compound	case	theory	remark	initial-state Zn 1s core-level binding energy shift relative to the Zn average in the defect-free film [eV]	change in the atom's initial-state Zn 1s binding energy on introducing the defect [eV]
amorphous InGaZnO4	Zn atom (with a share of the trapped electrons; neighbours O at 1.94, 2.03 and 2.13 Å; nearest metal Zn at 2.48 Å; 6.02 Å from the defect) at interstitial H (charge -1; as a hydroxyl; nearest metals Zn at 2.3 Å, In at 2.4 Å, Zn at 2.4 Å, Zn at 2.5 Å and Zn at 2.8 Å)	r²SCAN	not checked against measurements; a learned potential made the glass; it may ionize in a larger cell; metals trap two of the electrons, and in HSE06 such forms are almost never as stable as charge +1; includes a lasting rearrangement of the glass; without the cell's charged background, about 0.2 eV higher per unit of positive charge; with the core hole its sign may differ	0.13	0.18